First-principles data

Q: What does r2SCAN give for tetragonal Ni5B3 [I4/mcm]?
A: The width of the hyperbolic range of photon energy is 0.00 eV, the chroma C* is 6, the lightness L* is 81, the redness a* is 3, the yellowness b* is 5 and the least plasma energy over polarisations is 2.82 eV.

Q: What does r2SCAN give for orthorhombic Ta3Mo [Immm]?
A: The width of the hyperbolic range of photon energy is 0.00 eV, the chroma C* is 2, the lightness L* is 76.8, the redness a* is 2, the yellowness b* is 0.0 and the least plasma energy over polarisations is 5.36 eV.

Task: estimate the r2SCAN result for tetragonal Mg2PdIn2 [I4/mmm].
Answer: width of the hyperbolic range of photon energy 0.00 eV, chroma C* 3.9, lightness L* 94, redness a* -1, yellowness b* 4 and least plasma energy over polarisations 7.50 eV

Q: What does r2SCAN give for hexagonal CaCdGe [P-62m]?
A: The width of the hyperbolic range of photon energy is 0.00 eV, the chroma C* is 3, the lightness L* is 82, the redness a* is 1, the yellowness b* is 3 and the share of sunlight that a flat surface absorbs is 45 %.

Q: What does r2SCAN give for hexagonal ScNi5 [P6/mmm]?
A: The width of the hyperbolic range of photon energy is 0.00 eV, the chroma C* is 3, the lightness L* is 83, the redness a* is 0.00, the yellowness b* is 3 and the least plasma energy over polarisations is 4.30 eV.

Task: estimate the r2SCAN result for hexagonal ScMn6Ge6 [P6/mmm].
Answer: width of the hyperbolic range of photon energy 0.00 eV, chroma C* 6, lightness L* 76, redness a* 6, yellowness b* 3 and least plasma energy over polarisations 1.41 eV

Q: What does r²SCAN+rVV10 give for orthorhombic IrGa2 [Cmcm]?
A: The width of the hyperbolic range of photon energy is 0.41 eV, the chroma C* is 2, the lightness L* is 71, the redness a* is 1, the yellowness b* is -1 and the least plasma energy over polarisations is 2.55 eV.

Q: What does r2SCAN give for orthorhombic Sc3AlSi2 [Immm]?
A: The width of the hyperbolic range of photon energy is 0.00 eV, the chroma C* is 5, the lightness L* is 72, the redness a* is 5, the yellowness b* is 0.0 and the least plasma energy over polarisations is 2.15 eV.

Q: What does r2SCAN give for Hf3Co2Si3 [Cmcm]?
A: The width of the hyperbolic range of photon energy is 0.00 eV, the chroma C* is 3, the lightness L* is 74.2, the redness a* is 1, the yellowness b* is 3 and the least plasma energy over polarisations is 2.19 eV.

Task: estimate the r2SCAN result for trigonal Bi2CoO6 [P321].
Answer: width of the hyperbolic range of photon energy 0.00 eV, chroma C* 8, lightness L* 59, redness a* 4, yellowness b* 7 and least plasma energy over polarisations 1.29 eV

Task: estimate the r2SCAN result for orthorhombic Zr4SiC3 [Cmcm].
Answer: width of the hyperbolic range of photon energy 0.00 eV, chroma C* 8, lightness L* 75.2, redness a* -1, yellowness b* 8 and least plasma energy over polarisations 1.41 eV

Q: What does r²SCAN+rVV10 give for rhombohedral In2BiTe [R-3m]?
A: The width of the hyperbolic range of photon energy is 0.00 eV, the chroma C* is 9, the lightness L* is 86, the redness a* is -6, the yellowness b* is 7 and the least plasma energy over polarisations is 5.97 eV.

Q: What does r2SCAN give for Hf4AlC2 [Cmcm]?
A: The width of the hyperbolic range of photon energy is 0.00 eV, the chroma C* is 3, the lightness L* is 71, the redness a* is 2, the yellowness b* is -1 and the least plasma energy over polarisations is 2.86 eV.

Task: estimate the r2SCAN result for monoclinic ZrNb4 [C2/m].
Answer: width of the hyperbolic range of photon energy 0.00 eV, chroma C* 3, lightness L* 77.8, redness a* 3, yellowness b* 0.0 and least plasma energy over polarisations 5.93 eV

Q: What does r²SCAN+rVV10 give for orthorhombic Pt2GaSb [Pmn2_1]?
A: The width of the hyperbolic range of photon energy is 0.00 eV, the chroma C* is 3, the lightness L* is 79, the redness a* is -2, the yellowness b* is 2 and the least plasma energy over polarisations is 4.05 eV.

Task: estimate the r2SCAN result for CrSi2-type TaGe2.
Answer: width of the hyperbolic range of photon energy 0.00 eV, chroma C* 2, lightness L* 81, redness a* -2, yellowness b* 1 and least plasma energy over polarisations 3.79 eV

Q: What does r2SCAN give for full-Heusler Co2MnAl?
A: The width of the hyperbolic range of photon energy is 0.00 eV, the chroma C* is 8, the lightness L* is 74, the redness a* is 0.00, the yellowness b* is -8 and the least plasma energy over polarisations is 2.32 eV.

Task: estimate the r2SCAN result for TiMo7 [P4/mmm].
Answer: width of the hyperbolic range of photon energy 0.00 eV, chroma C* 3, lightness L* 82, redness a* 0.00, yellowness b* 3 and least plasma energy over polarisations 6.66 eV

Q: What does r²SCAN+rVV10 give for cubic Li2PdGe [F-43m]?
A: The width of the hyperbolic range of photon energy is 0.00 eV, the chroma C* is 33, the lightness L* is 93, the redness a* is -6, the yellowness b* is 32 and the least plasma energy over polarisations is 7.50 eV.

Task: estimate the r2SCAN result for Hf2CuGa3 [Cm].
Answer: width of the hyperbolic range of photon energy 0.00 eV, chroma C* 2, lightness L* 74, redness a* 2, yellowness b* -1 and least plasma energy over polarisations 3.00 eV

Task: estimate the r2SCAN result for Pd2Al13 [P-1].
Answer: width of the hyperbolic range of photon energy 0.00 eV, chroma C* 1, lightness L* 91, redness a* 1, yellowness b* 0.0 and least plasma energy over polarisations 5.95 eV

Task: estimate the r2SCAN result for hexagonal Ca5CuPb3 [P6_3/mcm].
Answer: width of the hyperbolic range of photon energy 0.00 eV, chroma C* 6, lightness L* 80, redness a* 5, yellowness b* 2 and least plasma energy over polarisations 1.55 eV

Task: estimate the r2SCAN result for Pd5In3 [Pbam].
Answer: width of the hyperbolic range of photon energy 0.00 eV, chroma C* 6.3, lightness L* 81, redness a* 3, yellowness b* 6 and least plasma energy over polarisations 4.06 eV

Q: What does r²SCAN+rVV10 give for orthorhombic Cu2SnTe3 [Imm2]?
A: The width of the hyperbolic range of photon energy is 0.00 eV, the chroma C* is 6, the lightness L* is 65, the redness a* is -3, the yellowness b* is -5 and the share of sunlight that a flat surface absorbs is 63 %.